DFT results

r2SCAN + T-matrix and Boltzmann transport run on 4H-SiC (space group P63mc), Ta on C's site, 4H polytype, quasi-cubic (k) C site, charge +1, Ta relaxed off the site, no free-carrier scattering, averaged over directions (remark: this method missed its lab check on dopants that give free carriers; the defect's scattering is probably a little low) finished: defect concentration at which κ_latt(300 K) is 10% below its defect-free value = 7.9e+17 cm^-3, defect concentration at which κ_latt(300 K) is 50% below its defect-free value = 1.8e+19 cm^-3